Relaxed structures from a DFT study of interstitial Cu at the Al core of the perfect 60° dislocation in AlAs (F-43m)

They can include metastable forms and reference structures, such as a clean host or a free molecule. Learned potentials proposed many of the starting structures, and made any amorphous part.

The defect in the dipole's cell (Al288As288Cu, net moment 1 μB), relaxed in r2SCAN:
577
Lattice="18.933 -19.7561 -0.9002 22.6942 19.7561 0.4501 0 0 16.0645" pbc="T T T"
As 24.804 -0.438 -0.28
As 23.023 -3.71 -0.021
Al 18.332 -2.873 -0.031
Al 25.33 -2.865 -0.019
As 20.884 -6.993 0.146
Al 23.193 -6.172 0.117
As 16.092 -3.746 0.067
As 30.345 -3.435 0.136
As 20.665 -16.875 0.213
Al 23.04 -16.039 0.208
As 23.205 -13.569 0.231
Al 25.565 -12.775 0.239
As 25.621 -10.281 0.212
Al 20.942 -9.456 0.212
Al 27.963 -9.445 0.244
As 27.971 -6.923 0.174
Al 16.27 -6.188 0.219
Al 30.307 -6.003 0.232
Al 16.139 -16.052 0.275
As 16.289 -13.597 0.334
Al 18.595 -12.749 0.267
As 18.636 -10.291 0.266
Al 14.075 -9.484 0.392
As 14.012 -7.058 0.399
Al 11.625 -3.008 0.427
As 11.118 -0.628 0.354
As 11.787 -10.296 0.52
Al 32.867 -2.772 0.45
Al 9.463 -6.372 0.629
As 40.485 -0.442 0.607
As 7.141 -7.053 0.738
Al 35.936 0.449 0.677
As 9.451 -3.99 0.757
As 33.476 -0.343 0.765
As 36.521 2.858 0.795
Al 5.164 -2.841 0.892
Al 30.426 0.756 0.883
Al 34.499 7.051 0.91
Al 32.203 3.977 0.97
As 32.178 6.37 1.014
As 5.742 -0.427 1.085
Al 8.184 0.34 1.083
Al 1.225 0.445 1.053
As 8.854 2.757 1.132
Al 29.844 10.293 1.115
As 29.934 3.178 1.158
Al 11.359 3.46 1.244
As 11.332 6.009 1.226
Al 27.566 7.113 1.185
As 13.674 9.452 1.236
As 27.537 9.529 1.21
As 25.325 6.189 1.301
Al 13.663 6.931 1.292
As 20.683 9.447 1.329
Al 16.022 10.271 1.304
Al 22.99 10.291 1.302
As 23.047 12.749 1.334
As 16.092 12.757 1.306
Al 18.452 13.563 1.349
Al 25.353 13.611 1.294
As 16.25 2.843 1.42
Al 18.56 3.685 1.449
Al 25.459 3.742 1.356
As 18.412 6.152 1.364
Al 20.721 6.984 1.357
As 18.658 16.028 1.408
As 25.535 16.064 1.376
Al 21.035 16.88 1.417
As 14.415 -0.526 1.52
As 23.217 2.86 1.457
Al 16.659 0.391 1.623
As 21.358 -0.439 1.708
As 28.351 -0.314 1.695
Al 23.621 0.421 1.693
As 19.52 -3.713 1.999
As 26.628 -3.639 2.03
Al 21.8 -2.877 1.957
As 24.409 -6.972 2.139
Al 19.708 -6.168 2.146
Al 14.918 -2.913 2.055
Al 28.965 -2.732 2.07
Al 19.555 -16.035 2.229
Al 22.057 -12.74 2.24
As 22.111 -10.271 2.222
Al 24.441 -9.452 2.211
As 17.426 -7.011 2.227
Al 26.736 -6.125 2.16
As 17.223 -16.903 2.269
As 19.728 -13.574 2.267
As 29.125 -10.326 2.268
Al 17.495 -9.46 2.279
As 31.484 -6.892 2.266
Al 15.196 -12.739 2.357
As 15.208 -10.301 2.387
Al 12.867 -6.261 2.424
Al 33.867 -6.144 2.406
As 12.74 -3.844 2.417
As 34.037 -3.662 2.448
Al 10.636 -9.526 2.549
Al 36.474 -2.875 2.519
As 10.606 -7.126 2.613
As 37.049 -0.452 2.626
Al 39.417 0.421 2.619
Al 6.052 -6.213 2.77
Al 8.446 -3.104 2.804
Al 35.533 3.787 2.826
As 6.132 -3.779 2.877
Al 32.512 0.729 2.86
As 33.239 3.069 2.939
As 35.594 6.214 2.9
Al 31.036 7.127 3.045
As 9.013 -0.731 3.107
As 2.294 -0.41 3.06
Al 4.676 0.442 3.091
As 5.242 2.872 3.114
Al 7.677 3.627 3.137
Al 28.733 3.981 3.149
As 31 9.531 3.104
Cu 30.227 1.524 3.181
As 7.788 6.12 3.153
As 28.731 6.375 3.178
Al 10.162 6.901 3.216
Al 12.51 10.33 3.226
Al 26.409 10.323 3.24
As 12.664 2.73 3.283
As 14.886 6.128 3.321
Al 24.172 7.012 3.315
As 17.195 9.444 3.321
As 24.126 9.462 3.304
Al 19.525 10.268 3.338
As 26.441 12.76 3.289
Al 13.131 0.265 3.429
As 26.599 2.917 3.375
Al 14.991 3.641 3.391
As 21.89 6.16 3.37
Al 17.217 6.965 3.361
As 19.594 12.736 3.356
Al 21.924 13.579 3.352
As 22.13 16.038 3.418
Al 24.469 16.916 3.398
As 19.768 2.859 3.48
Al 22.047 3.703 3.452
As 17.885 -0.441 3.676
As 24.859 -0.417 3.721
Al 20.155 0.411 3.678
Al 27.1 0.505 3.663
As 23.031 -3.699 3.994
Al 18.332 -2.873 3.985
Al 25.339 -2.854 3.995
Al 23.198 -6.165 4.132
As 16.092 -3.746 4.083
As 30.366 -3.417 4.146
As 20.665 -16.874 4.23
Al 23.039 -16.038 4.224
As 23.206 -13.568 4.247
As 25.623 -10.279 4.227
Al 20.945 -9.452 4.228
As 20.889 -6.989 4.161
As 27.978 -6.917 4.188
Al 16.27 -6.189 4.235
Al 30.314 -5.987 4.245
Al 16.142 -16.052 4.292
As 16.294 -13.596 4.349
Al 25.566 -12.773 4.255
Al 18.598 -12.747 4.283
As 18.639 -10.288 4.282
Al 27.966 -9.441 4.259
Al 14.073 -9.485 4.409
As 14.012 -7.059 4.415
Al 11.624 -3.009 4.444
As 11.118 -0.629 4.371
As 11.785 -10.298 4.537
Al 32.917 -2.767 4.452
Al 9.462 -6.374 4.646
As 40.475 -0.438 4.629
Al 36.017 0.426 4.646
As 33.662 -0.388 4.686
As 7.141 -7.057 4.756
As 9.45 -3.991 4.775
As 36.533 2.852 4.81
Al 5.164 -2.841 4.91
Al 34.494 7.048 4.927
Al 32.206 3.972 4.963
As 32.171 6.365 5.033
As 5.743 -0.428 5.103
Al 8.184 0.339 5.099
Al 1.218 0.446 5.073
As 8.854 2.757 5.148
As 29.925 3.155 5.089
Al 29.845 10.288 5.136
As 11.332 6.009 5.242
Al 27.576 7.093 5.217
As 27.541 9.513 5.235
Al 11.359 3.46 5.26
As 25.326 6.192 5.321
Al 13.663 6.931 5.309
As 20.683 9.447 5.347
As 13.675 9.453 5.252
Al 16.021 10.274 5.321
Al 22.99 10.29 5.321
As 16.089 12.762 5.323
Al 25.352 13.611 5.313
As 16.251 2.842 5.437
Al 25.447 3.748 5.377
As 18.413 6.151 5.381
Al 20.722 6.983 5.375
As 23.047 12.749 5.352
Al 18.449 13.566 5.367
As 18.654 16.032 5.427
As 25.534 16.064 5.394
Al 21.032 16.884 5.435
As 14.415 -0.528 5.537
As 23.212 2.856 5.473
Al 18.56 3.684 5.467
Al 16.658 0.389 5.639
Al 30.389 0.782 5.601
As 21.373 -0.437 5.719
As 28.281 -0.366 5.715
Al 23.642 0.419 5.696
As 19.522 -3.713 6.015
As 26.624 -3.657 6.044
Al 21.802 -2.877 5.972
Al 14.916 -2.915 6.072
Al 28.964 -2.76 6.081
Al 19.552 -16.036 6.247
As 22.109 -10.273 6.238
Al 24.439 -9.456 6.226
As 17.426 -7.012 6.242
As 24.405 -6.977 6.154
Al 19.708 -6.168 6.162
Al 26.732 -6.137 6.174
As 17.221 -16.904 6.288
As 19.727 -13.575 6.284
Al 22.056 -12.742 6.256
As 29.125 -10.325 6.283
Al 17.494 -9.462 6.295
As 31.483 -6.889 6.281
Al 15.192 -12.744 6.37
As 15.207 -10.305 6.402
Al 12.863 -6.266 6.44
Al 33.865 -6.14 6.426
As 12.739 -3.848 6.433
As 34.034 -3.658 6.477
Al 36.47 -2.868 6.54
Al 10.63 -9.536 6.567
As 10.603 -7.134 6.629
As 37.034 -0.445 6.665
Al 39.405 0.421 6.651
Al 32.662 0.669 6.696
Al 6.051 -6.214 6.787
Al 8.445 -3.105 6.82
Al 35.506 3.776 6.831
As 6.131 -3.781 6.894
As 33.213 3.049 6.942
As 35.592 6.204 6.912
As 9.012 -0.732 7.124
As 2.294 -0.409 7.076
Al 4.675 0.442 7.107
As 5.242 2.872 7.131
Al 31.03 7.103 7.068
As 30.995 9.51 7.122
Al 7.676 3.628 7.153
Al 28.748 3.858 7.172
As 7.788 6.121 7.169
As 28.746 6.278 7.186
Al 10.162 6.902 7.231
Al 12.509 10.332 7.24
As 12.664 2.73 7.299
As 14.885 6.128 7.337
Al 24.174 7.01 7.336
As 17.194 9.444 7.337
As 24.127 9.46 7.323
Al 26.412 10.318 7.259
As 26.441 12.755 7.307
Al 13.13 0.264 7.445
As 26.582 2.886 7.387
Al 14.991 3.64 7.407
As 21.892 6.158 7.387
Al 17.216 6.966 7.377
Al 19.524 10.269 7.355
As 19.592 12.737 7.372
Al 21.922 13.58 7.368
As 22.128 16.039 7.434
Al 24.467 16.917 7.415
As 19.77 2.858 7.497
Al 22.05 3.701 7.472
As 17.889 -0.442 7.689
As 24.839 -0.439 7.747
Al 20.16 0.41 7.69
Al 27.072 0.482 7.682
As 23.026 -3.709 8.01
Al 18.332 -2.874 8
Al 25.335 -2.872 8.01
Al 23.194 -6.173 8.148
As 16.091 -3.748 8.099
As 20.664 -16.874 8.247
Al 23.039 -16.039 8.241
As 25.622 -10.282 8.243
Al 20.942 -9.456 8.244
As 20.885 -6.993 8.177
As 27.974 -6.924 8.204
As 30.355 -3.431 8.164
Al 16.129 -16.055 8.305
As 23.205 -13.569 8.263
Al 18.593 -12.75 8.298
Al 25.565 -12.775 8.271
As 18.635 -10.292 8.298
Al 27.965 -9.445 8.275
Al 16.268 -6.191 8.25
Al 30.31 -5.995 8.262
As 16.288 -13.6 8.365
Al 14.07 -9.49 8.424
As 14.01 -7.063 8.431
As 11.117 -0.631 8.387
Al 11.623 -3.011 8.46
Al 32.891 -2.761 8.471
As 11.782 -10.308 8.552
As 40.48 -0.44 8.649
Al 9.461 -6.378 8.662
As 33.55 -0.356 8.713
Al 35.952 0.432 8.671
As 7.14 -7.064 8.772
As 9.45 -3.994 8.79
As 36.513 2.851 8.821
Al 5.162 -2.841 8.925
Al 34.489 7.037 8.94
Al 32.184 3.932 8.988
As 32.173 6.335 9.048
As 5.739 -0.427 9.12
Al 8.181 0.34 9.116
Al 1.22 0.447 9.09
As 29.922 3.112 9.143
As 8.853 2.757 9.164
Al 27.593 7.058 9.22
As 27.548 9.486 9.242
Al 29.845 10.281 9.151
Al 11.358 3.46 9.276
As 11.331 6.009 9.257
As 25.333 6.18 9.335
Al 13.663 6.931 9.324
As 13.674 9.453 9.267
Al 16.02 10.273 9.337
Al 22.988 10.29 9.338
As 16.089 12.76 9.339
Al 25.351 13.611 9.328
Al 25.462 3.734 9.406
As 18.412 6.152 9.397
Al 20.722 6.983 9.391
As 20.682 9.447 9.363
As 23.045 12.749 9.368
Al 18.448 13.566 9.383
As 18.654 16.031 9.445
As 25.533 16.065 9.41
As 16.251 2.842 9.452
As 23.22 2.853 9.492
Al 18.561 3.684 9.483
Al 21.031 16.883 9.452
As 14.416 -0.528 9.551
As 21.364 -0.442 9.736
As 28.268 -0.38 9.743
Al 16.66 0.389 9.653
Al 23.63 0.414 9.717
As 19.519 -3.715 10.031
Al 21.799 -2.881 9.988
Al 30.252 0.902 10.039
As 26.621 -3.662 10.063
Al 14.917 -2.915 10.087
Al 28.966 -2.775 10.107
Al 24.438 -9.459 10.242
As 24.403 -6.981 10.171
Al 19.706 -6.171 10.178
Al 26.73 -6.142 10.19
As 17.213 -16.904 10.301
Al 19.548 -16.037 10.262
As 19.724 -13.577 10.299
Al 22.054 -12.744 10.272
As 22.108 -10.275 10.254
As 29.124 -10.328 10.3
Al 17.492 -9.463 10.31
As 17.424 -7.014 10.258
As 31.481 -6.894 10.297
Al 15.191 -12.744 10.387
As 15.205 -10.306 10.418
Al 33.863 -6.142 10.44
As 12.739 -3.848 10.449
Al 12.864 -6.266 10.455
As 34.029 -3.659 10.485
Al 10.632 -9.537 10.582
As 10.604 -7.135 10.645
Al 36.465 -2.871 10.555
As 37.019 -0.445 10.667
Al 39.396 0.421 10.659
Al 6.051 -6.215 10.8
Al 8.446 -3.105 10.835
Al 32.645 0.685 10.783
Al 35.511 3.779 10.85
As 6.132 -3.782 10.908
As 35.59 6.206 10.93
As 33.219 3.053 10.976
As 9.013 -0.732 11.138
As 2.289 -0.409 11.096
Al 4.672 0.442 11.125
As 5.241 2.872 11.147
Al 31.033 7.1 11.079
As 30.998 9.509 11.137
Al 7.676 3.627 11.169
Al 28.794 3.886 11.197
As 7.787 6.12 11.185
As 28.745 6.298 11.222
Al 10.161 6.9 11.248
As 12.664 2.73 11.315
Al 24.179 7.005 11.349
As 24.129 9.456 11.335
Al 12.509 10.329 11.257
Al 26.415 10.311 11.262
As 26.442 12.75 11.316
As 26.617 2.896 11.413
Al 14.991 3.641 11.423
As 14.885 6.128 11.353
As 21.894 6.157 11.401
Al 17.215 6.967 11.393
As 17.193 9.446 11.354
Al 19.523 10.27 11.371
As 19.591 12.738 11.39
Al 21.921 13.581 11.385
Al 24.465 16.918 11.431
Al 13.132 0.265 11.46
As 19.771 2.857 11.513
Al 22.052 3.699 11.488
As 22.126 16.04 11.453
As 17.884 -0.442 11.705
Al 20.154 0.409 11.706
Al 27.051 0.478 11.709
As 24.823 -0.44 11.769
As 23.022 -3.711 12.026
Al 18.331 -2.875 12.017
Al 25.331 -2.874 12.028
As 16.091 -3.748 12.115
As 20.883 -6.994 12.193
As 27.971 -6.927 12.221
Al 23.192 -6.175 12.164
As 30.354 -3.44 12.185
As 20.66 -16.875 12.262
Al 16.133 -16.054 12.322
Al 23.036 -16.04 12.257
As 23.203 -13.571 12.279
Al 18.594 -12.75 12.315
Al 25.564 -12.777 12.287
As 18.635 -10.292 12.313
As 25.62 -10.284 12.259
Al 20.941 -9.457 12.26
Al 27.963 -9.448 12.292
Al 16.268 -6.191 12.267
Al 30.308 -6.003 12.278
As 16.289 -13.599 12.381
Al 14.07 -9.49 12.441
As 14.01 -7.063 12.447
As 11.118 -0.63 12.401
Al 11.624 -3.01 12.475
Al 32.89 -2.788 12.49
As 11.782 -10.307 12.569
Al 9.462 -6.375 12.677
As 33.592 -0.395 12.734
As 40.457 -0.435 12.669
Al 35.979 0.429 12.692
As 7.141 -7.059 12.786
As 9.45 -3.992 12.806
As 36.518 2.85 12.839
Al 5.164 -2.841 12.939
Al 32.177 3.938 13.011
Al 34.487 7.038 12.958
As 5.744 -0.428 13.133
Al 8.185 0.34 13.13
Al 1.208 0.447 13.108
As 32.17 6.338 13.068
As 8.854 2.757 13.18
As 29.925 3.106 13.206
Al 27.581 7.084 13.237
Al 29.845 10.286 13.163
Al 11.359 3.46 13.292
As 11.331 6.009 13.274
Al 13.663 6.931 13.341
As 13.674 9.453 13.284
As 27.543 9.506 13.258
Al 22.99 10.289 13.349
Al 25.353 13.61 13.338
Al 25.473 3.732 13.423
As 18.413 6.151 13.411
As 25.332 6.18 13.352
Al 20.722 6.982 13.404
As 20.683 9.446 13.376
Al 16.02 10.276 13.354
As 23.048 12.748 13.38
As 16.086 12.766 13.358
Al 18.446 13.569 13.401
As 25.535 16.063 13.422
As 16.25 2.842 13.468
As 23.225 2.858 13.508
Al 18.56 3.684 13.498
As 18.648 16.036 13.464
Al 21.026 16.884 13.469
As 14.415 -0.527 13.568
Al 16.659 0.39 13.67
Al 23.618 0.418 13.736
As 21.356 -0.442 13.752
As 28.255 -0.394 13.76
As 19.519 -3.715 14.047
Al 21.799 -2.88 14.005
As 26.614 -3.665 14.08
Al 14.917 -2.914 14.103
Al 28.956 -2.779 14.12
As 24.4 -6.983 14.187
Al 19.706 -6.171 14.194
Al 26.727 -6.144 14.207
Al 30.221 0.895 14.156
As 17.214 -16.905 14.319
Al 19.549 -16.037 14.279
As 19.724 -13.577 14.316
Al 22.054 -12.744 14.288
As 22.107 -10.276 14.27
As 29.124 -10.327 14.317
Al 17.492 -9.463 14.327
Al 24.437 -9.46 14.259
As 17.425 -7.014 14.275
As 31.481 -6.894 14.316
Al 15.191 -12.745 14.403
As 15.205 -10.306 14.434
Al 12.865 -6.263 14.472
Al 33.862 -6.14 14.464
As 12.739 -3.846 14.465
As 34.023 -3.653 14.518
Al 10.634 -9.531 14.597
Al 36.46 -2.87 14.577
As 10.605 -7.13 14.661
As 36.99 -0.439 14.716
Al 39.383 0.423 14.69
Al 6.052 -6.212 14.816
Al 32.698 0.68 14.77
As 6.133 -3.779 14.924
Al 8.446 -3.103 14.851
Al 35.516 3.776 14.868
As 35.589 6.204 14.946
As 33.215 3.055 14.996
As 2.296 -0.412 15.104
Al 4.677 0.441 15.137
Al 31.029 7.116 15.091
As 9.014 -0.731 15.154
As 5.242 2.872 15.162
Al 7.677 3.627 15.185
Al 28.774 3.932 15.209
As 7.787 6.12 15.202
As 28.733 6.338 15.24
As 30.998 9.522 15.151
As 12.664 2.731 15.331
Al 10.162 6.9 15.264
Al 12.509 10.329 15.274
Al 26.409 10.326 15.277
As 26.44 12.761 15.332
As 26.623 2.887 15.433
Al 14.991 3.641 15.439
As 14.885 6.128 15.369
As 21.892 6.159 15.416
Al 17.216 6.965 15.408
Al 24.174 7.01 15.361
As 17.195 9.444 15.368
As 24.127 9.461 15.35
Al 19.525 10.268 15.385
As 19.594 12.735 15.402
Al 21.924 13.578 15.398
Al 24.47 16.914 15.444
Al 13.131 0.265 15.477
As 19.769 2.859 15.528
Al 22.049 3.702 15.5
As 22.131 16.037 15.463
As 17.885 -0.441 15.723
Al 20.154 0.412 15.725
Al 27.041 0.454 15.733
